## Pd6Zn2Bi [C2/m]
r²SCAN results
real part of the dielectric function at 633 nm: -11
absorptive part ε2 of the complex permittivity for 633 nm light: 20

## orthorhombic HfNTe [No. 59]
r2SCAN+rVV10 results
real part of the dielectric function at 633 nm: 0.46
absorptive part ε2 of the complex permittivity for 633 nm light: 0.74

## triclinic Zn4Ga4Al3 [No. 2]
r²SCAN results
real part of the dielectric function at 633 nm: -35
absorptive part ε2 of the complex permittivity for 633 nm light: 35

## cubic CaIn [No. 221]
r²SCAN results
real part of the dielectric function at 633 nm: -12
absorptive part ε2 of the complex permittivity for 633 nm light: 12

## monoclinic MgRh3Ir2 [No. 12]
r²SCAN results
real part of the dielectric function at 633 nm: -18
absorptive part ε2 of the complex permittivity for 633 nm light: 33

## orthorhombic Hf2ZrSnN [No. 63]
r²SCAN results
real part of the dielectric function at 633 nm: 0.50
absorptive part ε2 of the complex permittivity for 633 nm light: 17

## cubic BaScO3 [No. 221]
r²SCAN results
real part of the dielectric function at 633 nm: 0.51
absorptive part ε2 of the complex permittivity for 633 nm light: 1.4

## tetragonal ordered IrIn0.5Al0.5 [No. 123]
r²SCAN results
real part of the dielectric function at 633 nm: 0.43
absorptive part ε2 of the complex permittivity for 633 nm light: 12